Calculated properties

With hybrid DFT (HSE06), we obtain for BaLi₂S₂ [I4/mmm] an E_f of -1.8 eV atom⁻¹.